Computed values

| Formula | Symmetry | Method | Shear modulus [GPa] | Modulus of elasticity [GPa] |
|---|---|---|---|---|
| GaCl2F | Immm, orthorhombic | r2SCAN+rVV10 | 25 | 60 |
| Ba3O7Te2 | C2/c, monoclinic | r²SCAN | 14 | 38 |
| TiNbMo | P3m1 | r²SCAN | 46 | 128 |
| La4Ni3IrAl4 | Pm | r2SCAN+rVV10 | 33 | 89 |
| VNa2KO4 | I-42m, tetragonal | r²SCAN | 20 | 53 |
| Ir6TaHf | Fm-3m, cubic | r²SCAN | 200 | 498 |
| Al7As3S6 | F222, orthorhombic | r2SCAN+rVV10 | 34 | 85 |
| Mg3Ga10Ge3P16 | P-43n | r²SCAN | 48 | 120 |
| Nb2BaO6 | C2/m, monoclinic | r²SCAN | 41 | 107 |
| TlPdAc | Pnma, orthorhombic | r²SCAN | 19 | 53 |
| FeTeSe | P212121, orthorhombic | r²SCAN | 35 | 86 |
| Nb4TiHf2C5 | P-1, triclinic | r²SCAN | 123 | 308 |
| Ti4CrC5 | I4/m | r²SCAN | 179 | 435 |
| Sc5Zr5N4 | P-3m1 | r²SCAN | 63 | 161 |
| KYCdSeS2 | R3m | r2SCAN+rVV10 | 21 | 54 |
| WMg3O6 | R3, rhombohedral | r²SCAN | 85 | 216 |
| Sc5As3 | Pnma, orthorhombic | r²SCAN | 50 | 126 |
| Ga7Co8Ge5 | P3m1, trigonal | r²SCAN | 77 | 200 |
| PtGa | Pnma | r²SCAN | 44 | 116 |
| Au3Co2Nb3 | P4mm, tetragonal | r²SCAN | 60 | 162 |
| Ga2Ti6O | Fm-3m, cubic | r²SCAN | 60 | 159 |
| AlHf3 | I4/mmm, tetragonal | r²SCAN | 62.1 | 157 |
| SnScNaN2 | P63mc, hexagonal | r2SCAN+rVV10 | 35 | 91 |
| Zr2Zn2Bi2Ba3Na2O7 | I4/mmm, tetragonal | r²SCAN | 32 | 84 |